Simulation summary

With r2SCAN+rVV10, we obtain for Au/Al(100), single adatom at a close-packed step an energy at the step's foot relative to the terrace of -0.210 eV.